[vdW-DF-cx] CaRuO4 [I41/a], -0.5% biaxial strain in the (001) plane: maximum local spin moment = 0.931 μ_B
[HSE06 hybrid DFT] MnNb₂O₆ [No. 12]: maximum local spin moment = 4.411 μ_B